formula  system  method  remark  result
isolated neutral Si–Ru atom pair  lowest-lying state found, measured from the free-atom dissociation limit  scalar-relativistic MP2  not checked against measurements; far from CCSD(T), as second order isn't enough  interaction energy (1.4 Å apart) 9.744 eV; interaction energy (1.5 Å apart) 3.850 eV; interaction energy (1.6 Å apart) -0.117 eV
an isolated pair of neutral Sr and Ta atoms  lowest electronic state found, relative to the separate atoms  scalar-relativistic Hartree-Fock  not checked against measurements; lacks spin-orbit coupling, which matters here  interaction energy (1.1 Å apart) 151.9 eV; interaction energy (1.2 Å apart) 100.6 eV; interaction energy (1.3 Å apart) 67.87 eV; interaction energy (1.4 Å apart) 46.36 eV; interaction energy (1.5 Å apart) 31.61 eV; interaction energy (1.6 Å apart) 21.69 eV
isolated neutral Ti–Hf atom pair  lowest-lying state found, measured from the free-atom dissociation limit  scalar-relativistic Hartree-Fock  not checked against measurements; lacks spin-orbit coupling, which matters here  interaction energy (1 Å apart) 137.7 eV; interaction energy (1.1 Å apart) 88.42 eV; interaction energy (1.2 Å apart) 57.65 eV; interaction energy (1.3 Å apart) 37.71 eV; interaction energy (1.4 Å apart) 24.88 eV; interaction energy (1.5 Å apart) 16.50 eV
isolated neutral F–Pb atom pair  lowest-lying state found, measured from the free-atom dissociation limit  scalar-relativistic PBE0  not checked against measurements; lacks spin-orbit coupling, which matters here  interaction energy (0.9 Å apart) 142.7 eV; interaction energy (1 Å apart) 89.40 eV; interaction energy (1.1 Å apart) 55.37 eV; interaction energy (1.2 Å apart) 32.46 eV; interaction energy (1.3 Å apart) 17.85 eV; interaction energy (1.4 Å apart) 8.663 eV
isolated neutral C–Pb atom pair  lowest-lying state found, measured from the free-atom dissociation limit  scalar-relativistic r2SCAN  not checked against measurements  interaction energy (0.5 Å apart) 808.8 eV; interaction energy (0.6 Å apart) 455.9 eV; interaction energy (0.7 Å apart) 264.8 eV
isolated neutral Lu–Os atom pair  lowest-lying state found, measured from the free-atom dissociation limit  scalar-relativistic LDA  not checked against measurements  interaction energy (0.45 Å apart) 7136.6 eV; interaction energy (0.5 Å apart) 5014.5 eV; interaction energy (0.6 Å apart) 2539.0 eV; interaction energy (0.7 Å apart) 1359.7 eV; interaction energy (0.8 Å apart) 762.3 eV; interaction energy (0.9 Å apart) 437.2 eV
an isolated pair of neutral Ti and Ag atoms  lowest electronic state found, relative to the separate atoms  scalar-relativistic LDA  not checked against measurements  interaction energy (2 Å apart) -0.948 eV; interaction energy (2.2 Å apart) -1.968 eV; interaction energy (2.4 Å apart) -2.319 eV
isolated neutral O–Xe atom pair  lowest-lying state found, measured from the free-atom dissociation limit  scalar-relativistic PBE0  not checked against measurements  interaction energy (0.5 Å apart) 864.2 eV; interaction energy (0.6 Å apart) 493.7 eV; interaction energy (0.7 Å apart) 301.1 eV; interaction energy (0.8 Å apart) 190.0 eV; interaction energy (0.9 Å apart) 119.0 eV; interaction energy (1 Å apart) 72.57 eV
an isolated pair of neutral Ti and Kr atoms  lowest electronic state found, relative to the separate atoms  scalar-relativistic Hartree-Fock  not checked against measurements  interaction energy (0.6 Å apart) 788.0 eV; interaction energy (0.7 Å apart) 492.5 eV; interaction energy (0.8 Å apart) 317.8 eV; interaction energy (0.9 Å apart) 206.3 eV; interaction energy (1 Å apart) 136.1 eV; interaction energy (1.1 Å apart) 91.87 eV
isolated neutral He–In atom pair  lowest-lying state found, measured from the free-atom dissociation limit  scalar-relativistic ωB97M-V  not checked against measurements  interaction energy (2.2 Å apart) 0.332 eV; interaction energy (2.4 Å apart) 0.167 eV; interaction energy (2.6 Å apart) 0.079 eV; interaction energy (2.8 Å apart) 0.033 eV
an isolated pair of neutral C and Ne atoms  lowest electronic state found, relative to the separate atoms  scalar-relativistic r2SCAN  not checked against measurements  interaction energy (0.3 Å apart) 669.1 eV; interaction energy (0.35 Å apart) 476.8 eV; interaction energy (0.4 Å apart) 341.5 eV; interaction energy (0.45 Å apart) 245.7 eV; interaction energy (0.5 Å apart) 178.1 eV; interaction energy (0.6 Å apart) 96.26 eV
isolated neutral Ni–In atom pair  lowest-lying state found, measured from the free-atom dissociation limit  scalar-relativistic ωB97M-V  not checked against measurements  interaction energy (0.7 Å apart) 627.9 eV; interaction energy (0.8 Å apart) 382.4 eV; interaction energy (0.9 Å apart) 241.1 eV; interaction energy (1 Å apart) 153.9 eV; interaction energy (1.1 Å apart) 98.40 eV; interaction energy (1.2 Å apart) 62.51 eV
isolated neutral In–Bi atom pair  lowest-lying state found, measured from the free-atom dissociation limit  scalar-relativistic Hartree-Fock  not checked against measurements; lacks spin-orbit coupling, which matters here  interaction energy (2 Å apart) 6.423 eV; interaction energy (2.2 Å apart) 2.675 eV; interaction energy (2.4 Å apart) 0.943 eV; interaction energy (2.6 Å apart) 0.164 eV
isolated neutral Ca–Zn atom pair  lowest-lying state found, measured from the free-atom dissociation limit  scalar-relativistic MP2  not checked against measurements  interaction energy (0.6 Å apart) 589.5 eV; interaction energy (0.7 Å apart) 336.3 eV; interaction energy (0.8 Å apart) 206.6 eV; interaction energy (0.9 Å apart) 133.3 eV; interaction energy (1 Å apart) 87.89 eV; interaction energy (1.1 Å apart) 58.44 eV
an isolated pair of neutral F and Co atoms  lowest electronic state found, relative to the separate atoms  scalar-relativistic LDA  not checked against measurements  interaction energy (0.4 Å apart) 946.0 eV; interaction energy (0.45 Å apart) 654.0 eV; interaction energy (0.5 Å apart) 460.0 eV; interaction energy (0.6 Å apart) 241.1 eV; interaction energy (0.7 Å apart) 135.5 eV; interaction energy (0.8 Å apart) 79.09 eV
isolated neutral Y–Au atom pair  lowest-lying state found, measured from the free-atom dissociation limit  scalar-relativistic PBE0  not checked against measurements  interaction energy (0.35 Å apart) 10399.9 eV; interaction energy (0.4 Å apart) 7163.2 eV; interaction energy (0.45 Å apart) 5022.5 eV; interaction energy (0.5 Å apart) 3563.9 eV; interaction energy (0.6 Å apart) 1925.7 eV; interaction energy (0.7 Å apart) 1121.0 eV
isolated neutral Ne–V atom pair  lowest-lying state found, measured from the free-atom dissociation limit  scalar-relativistic LDA  not checked against measurements  interaction energy (0.4 Å apart) 995.0 eV; interaction energy (0.45 Å apart) 707.5 eV; interaction energy (0.5 Å apart) 506.9 eV; interaction energy (0.6 Å apart) 274.4 eV; interaction energy (0.7 Å apart) 160.9 eV; interaction energy (0.8 Å apart) 101.6 eV
isolated neutral Ca–Fe atom pair  lowest-lying state found, measured from the free-atom dissociation limit  scalar-relativistic MP2  not checked against measurements; far from CCSD(T), as second order isn't enough  interaction energy (1.1 Å apart) 32.74 eV; interaction energy (1.2 Å apart) 17.73 eV; interaction energy (1.3 Å apart) 8.673 eV; interaction energy (1.4 Å apart) 4.495 eV; interaction energy (1.5 Å apart) 3.261 eV
isolated neutral As–Kr atom pair  lowest-lying state found, measured from the free-atom dissociation limit  scalar-relativistic Hartree-Fock  not checked against measurements  interaction energy (2.2 Å apart) 3.680 eV; interaction energy (2.4 Å apart) 2.611 eV; interaction energy (2.6 Å apart) 1.564 eV; interaction energy (2.8 Å apart) 0.928 eV; interaction energy (3 Å apart) 0.546 eV; interaction energy (3.25 Å apart) 0.278 eV
an isolated pair of neutral Ca and Tl atoms  lowest electronic state found, relative to the separate atoms  scalar-relativistic ωB97M-V  not checked against measurements; lacks spin-orbit coupling, which matters here  interaction energy (1.6 Å apart) 20.34 eV; interaction energy (1.8 Å apart) 10.35 eV; interaction energy (2 Å apart) 5.262 eV; interaction energy (2.2 Å apart) 2.627 eV; interaction energy (2.4 Å apart) 1.306 eV; interaction energy (2.6 Å apart) 0.496 eV
isolated neutral Rb–Ta atom pair  lowest-lying state found, measured from the free-atom dissociation limit  scalar-relativistic ωB97M-V  not checked against measurements  interaction energy (0.8 Å apart) 564.0 eV; interaction energy (0.9 Å apart) 352.1 eV; interaction energy (1 Å apart) 225.6 eV
isolated neutral F–Zr atom pair  lowest-lying state found, measured from the free-atom dissociation limit  scalar-relativistic CCSD(T)  not checked against measurements  interaction energy (0.3 Å apart) 2854.6 eV; interaction energy (0.35 Å apart) 1940.4 eV; interaction energy (0.4 Å apart) 1368.9 eV; interaction energy (0.45 Å apart) 998.0 eV; interaction energy (0.5 Å apart) 745.4 eV; interaction energy (0.6 Å apart) 425.0 eV
an isolated pair of neutral In and Lu atoms  lowest electronic state found, relative to the separate atoms  scalar-relativistic MP2  not checked against measurements  interaction energy (1.6 Å apart) 22.35 eV; interaction energy (1.8 Å apart) 10.13 eV; interaction energy (2 Å apart) 4.126 eV; interaction energy (2.2 Å apart) 1.046 eV; interaction energy (2.4 Å apart) -0.356 eV; interaction energy (2.6 Å apart) -0.978 eV
an isolated pair of neutral V and As atoms  lowest electronic state found, relative to the separate atoms  scalar-relativistic PBE0  not checked against measurements  interaction energy (0.25 Å apart) 8142.4 eV; interaction energy (0.3 Å apart) 5294.3 eV; interaction energy (0.35 Å apart) 3647.0 eV; interaction energy (0.4 Å apart) 2559.3 eV; interaction energy (0.45 Å apart) 1775.6 eV; interaction energy (0.5 Å apart) 1264.2 eV